Simulation summary

Formula & Space group & Functional & Result \\
\hline
LaScFe$_{2}$Ge$_{2}$C & Cm, no. 8 & r2SCAN meta-GGA & mean energy of the filled carbon 2p states measured from the Fermi level -3.56 eV \\
La$_{4}$AuPTe$_{2}$ & P2/m, no. 10 & r2SCAN+rVV10 & mean energy of the filled phosphorus 3p states measured from the Fermi level -2.49 eV; tellurium 5s occupation number per atom 1.6; mean energy of the filled tellurium 5s states measured from the Fermi level -11.80 eV; tellurium 5p occupation number per atom 4.4; mean energy of the filled tellurium 5p states measured from the Fermi level -3.50 eV \\
CsTl$_{2}$Br$_{4}$ & Cmcm, no. 63 & r2SCAN+rVV10 & mean energy of the filled bromine 4p states measured from the Fermi level -2.16 eV \\
HfTiCSe & P-3m1 & r2SCAN meta-GGA & mean energy of the filled selenium 4p states measured from the Fermi level -4.79 eV \\